First-principles data

| Formula | Case | Method | Remark | Si 2p BE(defective) − BE(pristine), initial state only, 6-atom mean for the lower-valued of 2 kinds of site at 3.0 Å from the defect centre [eV] | Initial-state chemical shift of the silicon 2p binding energy, referenced to the perfect lattice, for the atom with the higher value of 2 distinct kinds lying 3.0 Å from the centre of the defect [eV] | Si 2p BE(defective) − BE(pristine), initial state only, 2-atom mean for the lower-valued of 2 kinds of site at 3.1 Å from the defect centre [eV] | Average initial-state Si 2p core-level shift (CLS, binding-energy scale) from pristine bulk for 2 atoms in the shell 3.1 Å from the defect center, higher in value of the shell's 2 environments [eV] |
|---|---|---|---|---|---|---|---|
| 4H-CSi | copper dopant on a silicon site (CuSi), 4H host, defect of charge -3 at the Si site having 4 C atoms between 1.89 and 1.90 Å away | r²SCAN | such values missed their lab check; the frozen core may make Si's shifts 10 to 20% too large | -1.41 | -1.37 | -1.42 | -1.36 |